DFT results

rev-vdW-DF2 run on clean Cu(111), ordered monolayer of the thiol C6H5F9S (R-SH → RS* + ½ H2, R = 1H,1H,2H,2H-perfluorohexyl), molecular coverage 3.64 nm⁻², 2 per periodic cell (remark: not checked against measurements) finished: work function of the surface without the monolayer = 5.05 eV